Calculations on Cu2AlInO4 [R-3m, no. 166] with SevenNet-l3i5 (machine-learned potential) yield a lowest optical phonon frequency at Γ (imaginary shown as negative) of 30.00 cm⁻¹.
Calculations on Ni5CdP [P4/mmm] with GGA-PBEsol yield a lowest optical phonon frequency at Γ (imaginary shown as negative) of 118.6 cm⁻¹.
Calculations on CaAl2Sb2 [R-3m] with PET-OMAD-S (machine-learned potential) yield a lowest optical phonon frequency at Γ (imaginary shown as negative) of 69.22 cm⁻¹.
With GGA-PBEsol, we obtain for Sr2BiI [P4/mmm, no. 123] a lowest optical phonon frequency at Γ (imaginary shown as negative) of 35.22 cm⁻¹.